{"compound": "Mg1 N2 Ti3", "space_group": "P63/mmc", "method": "r2SCAN+D3(BJ)", "D(E) averaged from about 0.4 eV below to about 0.4 eV above E_F [states/eV per atom]": 0.518}
{"compound": "Sr2SeI2", "space_group": "P-3m1", "system": "on the lattice of Sr2TeI2", "method": "vdW-DF2", "remark": "without LO-TO splitting", "highest Γ-point phonon frequency [cm⁻¹]": 142}
{"compound": "Al2 Rh1 Ru1", "space_group": "Fm-3m", "system": "with the lattice vectors of RhCoAl2", "method": "BEEF-vdW", "D(E) averaged from about 0.2 eV below to about 0.2 eV above E_F [states/eV per atom]": 0.263, "mean magnitude of the group velocity on the Fermi surface [10⁵ m/s]": 8.579}
{"compound": "Cu2 Ga1 Ir1", "space_group": "P4/mmm", "method": "r²SCAN", "cell volume per atom [Å³/atom]": 12.8}
{"compound": "SrInO6I", "space_group": "P312", "method": "r²SCAN", "frequency of the lowest Γ-point optical mode (negative values denote imaginary frequencies) [cm⁻¹]": 99.57, "average ε_∞": 3.199, "directionally averaged long-wavelength refractive index": 1.788, "birefringence (n_e − n_o)": -0.147}
{"compound": "Mo1 N4 Nb2 Ti1", "space_group": "P3m1", "method": "HSEsol", "calculated band gap [eV]": 0.00}
{"compound": "wurtzite cadmium telluride", "space_group": "P63mc", "system": "+3% equibiaxial strain in (11-20)", "method": "PBEsol+D3(BJ)", "frequency of the lowest Γ-point optical mode (negative values denote imaginary frequencies) [cm⁻¹]": 26.22}
{"compound": "Li2GeSe3", "space_group": "Imm2", "method": "SevenNet-0 (machine-learned potential)", "frequency of the lowest Γ-point optical mode (negative values denote imaginary frequencies) [cm⁻¹]": 50.60}
{"compound": "ordered LaZn0.5Cd1.5", "space_group": "P-6m2", "method": "LDA+SOC", "remark": "doubtful: it includes the strain energy of another functional's geometry", "formation energy [eV/atom]": -0.32}
{"compound": "ordered Rb0.5Cs0.5ZnAs", "space_group": "P-3m1", "method": "r²SCAN", "length of lattice vector a [angstrom]": 4.240, "c [angstrom]": 11.39, "D_calc [g/cm³]": 4.672, "average nearest-neighbor distance ⟨d_NN⟩ [angstrom]": 2.883}
{"compound": "Au1 Ca2 N1 Pt1", "space_group": "P4/mmm", "system": "with the lattice vectors of Ca2NiAuN", "method": "LDA", "D(E) averaged from about 0.2 eV below to about 0.2 eV above E_F [states/eV per atom]": 0.289}
{"compound": "Ag1 Ga2 Li1 Te4", "space_group": "I-4", "system": "under uniaxial strain of +3.6% in the [110] direction", "method": "PBEsol", "cell volume per atom [Å³/atom]": 29.8}
{"compound": "Ca2 S4 Th1", "space_group": "Cmmm", "system": "under uniaxial strain of -1.5% in the [001] direction", "method": "HSE06+BSE", "n_BSE(589 nm)": 2.440}
{"compound": "Co4 Fe1 Ga3", "space_group": "P4/mmm", "method": "PBEsol", "cell volume per atom [Å³/atom]": 11.4}
{"compound": "ordered In1.5Al0.5O3", "space_group": "P-6m2", "system": "under uniaxial strain of -0.8% in the [11-20] direction", "method": "PBEsol", "energy relative to the unstrained structure [meV per atom]": 0.408, "applied uniaxial stress (σ > 0 for tension) [GPa]": -1.203}
{"compound": "Ba2 Cd1 O6 Se1", "space_group": "Fm-3m", "method": "MACE-MPA-0+D3(BJ) (machine-learned potential)", "bulk elastic modulus [GPa]": 104}